compound  case  theory  remark  C_Q(²H) [MHz]  quadrupolar asymmetry parameter ηQ
amorphous multicomponent oxide with In, Ga and Zn cations in a mole ratio of 5:1:6  H atom (neighbours Ga at 1.58 Å (which has 3 O); nearest O at 2.69 and 2.69 Å) at an O vacancy holding one H (charge +1; as H on metal; the missing O was bonded to 2 In and 1 Ga; nearest metals Ga at 1.8 Å, In at 2.5 Å, In at 2.5 Å, Zn at 3.2 Å and In at 3.6 Å)  DFT-r2SCAN  such values missed their lab check, which had only other elements; a learned potential made the glass  0.071  0.15